the aqueous cleavage of the Hf-O bond of Hf(OH)3-OAl(OH)2(H2O) (a cluster model of doped or mixed HfO2) by F⁻, 3 further explicit waters, etchant at 1 mol/L, a path on which the metal first binds the new group
functional: PBE0-D3(BJ)/SMD//B3LYP-D4
remark: this method missed its lab check; the change with temperature is unreliable; the metal has fewer neighbors than in many solids, so may react far more easily than its film; the metal may hold too few waters; ωB97M-V's barriers on metals are below measured ones; forms with a further bridge, which can be much lower, were left out
log10 of the pseudo-first-order Eyring rate constant per bond in s⁻¹ at 80 °C and 1 mol/L etchant: 4.7